Simulation summary

| Crystal | Symmetry | Case | Functional | Remark | Result |
|---|---|---|---|---|---|
| amorphous InGaZnO4 of low density (5.24 g/cm³) | - | O atom (bonded to 1 In and 3 Zn; 3.11 Å from the defect) at an O vacancy holding one H (charge -1; as H on metal; the missing O was bonded to 2 In and 2 Zn; nearest metals Zn at 2.1 Å, In at 2.2 Å, In at 2.3 Å, Zn at 2.3 Å and Ga at 3.4 Å) | HSE06 on r²SCAN geometries | such values missed their lab check; a learned potential made the glass; it may ionize in a larger cell; metals trap two of the electrons, and in HSE06 such forms are almost never as stable as charge +1 | ¹⁷O QCC (C_Q) 2.27 MHz |
| PH2(ads) on PtSi(011) (b < a < c setting) with outermost Si layer | - | - | rev-vdW-DF2 | - | d_min(P–Si), adsorbate P to surface Si 2.27 Å; P–H bond length in the adsorbate 1.43 Å |
| the gas-phase ion-pair formation e⁻ + PbOF2 → PbF2⁺ + O⁻ + e⁻ | - | - | ωB97M-V//ωB97X-D3(BJ) | not checked against measurements; unsure, as CCSD(T) disagrees | thermochemical threshold Eth(0 K) 10.40 eV |
| Ta-doped Σ5 (001) twist grain boundary of bcc Mo | - | solute concentration per unit boundary area: 1.01 nm⁻² | RPBE | the same calculation in r2SCAN missed its lab check | solute segregation energy from its most stable site in bulk Mo to the most favourable segregation site (negative for exothermic segregation) -0.05 eV |
| GeSi3 | P-4m2 | Pd_Si, chemically ordered alloy, 1c position with a first shell of 4 Si at a mean radius of 2.36 Å | G0W0 from r²SCAN + r²SCAN relaxation energies | less sure for a partly filled d or f shell; a charge may not be stable; not converged with the cell's size; not checked against measurements | (2+/+) thermodynamic transition level above the valence band edge -0.02 eV |
| amorphous HfO2 with 6.7 OH per nm², then modified (OH replaced by F: 0.8 per nm²) | - | recoil ejection of HfF from the surface, kick along the outward normal to the group HfF as a whole, which has 6 Hf-O bonds to the surface and whose Hf lies 1.67 Å below the highest atom, 1.19 nm² cell at 0 K | RPBE on r²SCAN geometries | not checked against measurements; a learned potential made the glass | ΔE for removal of neutral HfF to infinity (all atoms frozen) 17.86 eV |
| W (110), bare | - | reaction Hf(NMe2)4 → Hf(NMe2)3* + NMe2* (Hf(NMe2)4 = tetrakis(dimethylamido)hafnium) at a full inhibitor layer of HCOOH (bound by HCOOH → CHO2* + ½ H2; 7.4 per nm²), 1.48 nm² periodic slab model | rev-vdW-DF2//r²SCAN+rVV10 | not checked against measurements; from a constrained structure, not a true saddle; the inhibitors move aside, over an unknown barrier | TS energy relative to separated reactants 2.78 eV; energy barrier with respect to the adsorbed state 3.76 eV; ΔETS, inhibited minus uninhibited surface, each at its best site 5.78 eV |
| BN (boron nitride) | F-43m | O_N-V_B associate, most stable geometry for each charge state | DD-r²SCAN | not checked against measurements | (−/2−) thermodynamic transition level above the valence band edge 3.26 eV; linear pressure coefficient of ε(-1/-2) − E_VBM 6 meV/GPa; linear pressure coefficient of E_CBM − ε(-1/-2) -2 meV/GPa |
| Y/F co-doped ZrO2 (antipolar o-phase, Pbca, 12.5% Y on cation sites, 6.25% F on anion sites) | - | zero pressure, one Zr28Y4O60F4 SQS | r²SCAN+rVV10 | - | average effective coordination number of F 2.9; mean bond length around F 2.251 Å |
| solid Rh(acac)(C2H4)2 | - | molecular crystal, space group Pnma, Z = 4 | rev-vdW-DF2 | - | density 1.789 g/cm3; minimum cell length 7.589 Å; middle lattice constant 8.920 Å; maximum lattice parameter, max(a, b, c) 14.158 Å; wavenumber of the softest optical mode at Γ 27 cm⁻¹ |
| Cl impurity at the Σ5 (210)[001] symmetric tilt grain boundary in face-centered cubic Rh | - | substitutional at a Rh site 1.1 Å from the GB plane, one solute per 0.81 nm² | r2SCAN | this method missed its lab check | impurity segregation energy with respect to the substitutional position in bulk Rh (negative = attractive) -1.29 eV |
| ferroelectric LiTaO3 | R3c | As on Ta's site | HSE06 | the host's gap is unsure | (+/0) thermodynamic transition level above the valence band edge 0.88 eV; (+/0) thermodynamic transition level below the conduction band edge 4.60 eV; (0/2−) thermodynamic transition level above the valence band edge 3.78 eV; (0/2−) thermodynamic transition level below the conduction band edge 1.71 eV |
| bare Cu(111) | - | reaction Hf(NMe2)4 → C8H23HfN4* + H* (by C-H scission; Hf(NMe2)4 = tetrakis(dimethylamido)hafnium) at a full inhibitor layer of thiophene (bound by thiophene → C4H3S* + ½ H2; 4.7 per nm²), 1.48 nm² cell | optB88-vdW//r²SCAN+rVV10 | not checked against measurements; an unconfirmed saddle; the inhibitors move aside, over an unknown barrier | TS energy relative to separated reactants 1.21 eV; energy barrier with respect to the adsorbed state 1.93 eV |
| gaseous OsCp⁺ | - | singlet, cation of: (cyclopentadienyl)osmium | ωB97X-D3(BJ) | - | stockholder (Hirshfeld) charge on Os 0.58 e; Cp ligand charge (Hirshfeld) 0.41 e |
| Zr (zirconium) | P6_3/mmc | (0001) extrinsic stacking fault | LDA on r²SCAN geometries | not checked against measurements | planar fault energy 229 mJ/m² |
| TiO2 (anatase, 12 f.u.) with 1 of the Ti sites occupied by Be and 1 of the O sites vacant | - | stress-free Cm phase, most stable arrangement tested, ideal anatase frame with a ≤ b | PBEsol | not checked against measurements; includes local shifts around the defects | average polar shift of Ti in the a direction 0.000 Å; mean Ti polar displacement along the b axis 0.068 Å; mean polar off-centring of titanium along the c axis 0.028 Å; formal-charge ionic polarization 9.0 μC/cm² |
| a-Si2N2O surface with 1.7 NH2 nm⁻², 3.4 OH nm⁻² and 3.4 NH nm⁻² | - | reaction O-H* + GeH4 → O-GeH3* + H2, 1.18 nm² supercell, gas pressure 10 Pa | transition-state theory on ωB97M-V//r²SCAN+rVV10 | r2SCAN+rVV10 missed its lab check on sticking probabilities; its edge-sharing tetrahedra may be unusually reactive; one patch of a glass that a learned potential made; the slab has a lower form | Arrhenius Ea of the reaction from the adsorbed state at 250 °C 1.67 eV; log10 of the surface reaction rate constant relative to the adsorbed state, k in s⁻¹, T = 250 °C -4.9; log10(k_rev/s⁻¹) at 250 °C -6.5; log10 of the reaction probability at 250 °C -17.0 |
| clean Cu2O(111) | - | ordered monolayer of the alcohol C12H26O (R-OH → RO* + H*, R = dodecyl, H* on a surface anion), coverage 3.23 molecules nm⁻², 1 per surface cell | rev-vdW-DF2 | not checked against measurements; a non-stoichiometric surface may be more stable; protons moved, so the layer isn't quite the equation's product; includes a rearrangement of the surface | energy change per molecule on reaction of the gas with the uncoated surface (negative if energy is released) -2.07 eV; grafting energy per unit area from the vapour onto the ungrafted surface (negative = favourable) -6.7 eV/nm² |
| amorphous indium gallium oxide (In:Ga = 1:5 in atomic ratio) with interstitial oxygen | - | at a site where it rests at charge 0 as a peroxide ion, with O bonded to Ga at 1.96 Å, Ga at 1.98 Å, and O bonded to In at 2.06 Å, In at 2.26 Å | HISS | a learned potential made the glass; not checked against measurements, and a related check on crystals missed; one site in one model | (0/2−) thermodynamic transition level below the conduction band edge 1.89 eV; (0/2−) thermodynamic transition level above the valence band edge 2.15 eV |
| rock salt AlN with Ca on 16.7% of the cation sites and V on 8.33% of the cation sites | - | stress-free, one quasi-random Al36Ca8V4N48 cell | r²SCAN+rVV10 | - | average effective coordination number of N 4.9; mean bond length around N 2.033 Å |
| bulk CuO | P21/c | etch reaction CuO(s) + 2 HCOOH(g) → Cu(HCOO)2(g) + H2O(g) | RPBE//r²SCAN+rVV10 | only r2SCAN+rVV10 has a lab check's verdict; r2SCAN+rVV10 distorts this crystal's cell | energy of the overall reaction per atom removed 0.10 eV |
| amorphous indium gallium oxide with an atomic In:Ga ratio of 1:1 | - | O atom (bonded to 1 In and 2 Ga; 3.51 Å from the defect) at an O vacancy (charge 0; the missing O was bonded to 2 In and 1 Ga; nearest metals Ga at 1.7 Å, In at 1.9 Å, In at 2.0 Å, Ga at 3.7 Å and In at 3.7 Å) | r2SCAN | such values missed their lab check; a learned potential made the glass; the structure isn't a minimum in HSE06 | ¹⁷O QCC (C_Q) 5.31 MHz; η (EFG) 0.33 |
| wurtzite ZnO with 4.17% Ca on the cation sublattice | - | no applied stress, one SQS realization with cell contents Zn46Ca2O48, uniformly poled (one domain) | r2SCAN | the same calculation in r2SCAN+rVV10 missed its lab check | d33 13.7 pm/V; d31 -6.6 pm/V; d15 -13.1 pm/V; effective piezoelectric coefficient d33,f of a clamped film along c 6.49 pm/V |
| free-standing (101) slab of polar orthorhombic (Pca21) Hf0.5Zr0.5O2 with 8 cation layers | - | polar axis c, Hf and Zr in alternate planes, at +3% biaxial strain, with 1 × (OH⁻ added on the positive face and H⁺ added on the negative face) per 39 Å² cell | one-shot HSE06 on r²SCAN+rVV10 orbitals and geometries | this method missed its lab check; sensitive to the arrangement of H; the k-mesh can miss a band edge | IE from the bulk valence band edge (P⁺ face) 8.22 eV; ionization energy from the bulk VBM at the negative polar surface 6.56 eV |